DFT results

* orthorhombic CoMg3O20Ru3SbU2 [No. 35]: r²SCAN E_form -2.1 eV/atom
* triclinic IrSe6SiSr2 [No. 2]: r²SCAN E_form -1.2 eV/atom
* C49 HfSi2 [Cmcm], no spin: r²SCAN E_form -0.6 eV/atom
* monoclinic manganese ruthenium copper arsenide (MnRuCu3As) [No. 11]: r²SCAN E_form -0.1 eV/atom
* monoclinic iridium boride (Ir2B) [No. 11]: r²SCAN E_form -0.2 eV/atom
* MoP2O6 [P21/m]: r²SCAN E_form -2.1 eV/atom
* V3Co9Si4 [Pm-3m]: GGA-PBEsol E_form -0.4 eV/atom
* PtSc2S4 [Immm]: r2SCAN+rVV10 E_form -1.5 eV/atom
* triclinic magnesium indium oxide (Mg4In2O7) [No. 2]: r²SCAN E_form -2.5 eV/atom
* orthorhombic MnFeAl2 intermetallic [No. 47]: r²SCAN E_form -0.3 eV/atom
* tetragonal nickel palladium antimonide (Ni2Pd5Sb) [No. 139]: r²SCAN E_form -0.2 eV/atom
* orthorhombic O2Sb [No. 33]: r²SCAN E_form -1.5 eV/atom; vs lab value: formation enthalpy = -907.5 kJ/mol for Sb2O4, or -1.568 eV/atom (cervantite, 298.15 K)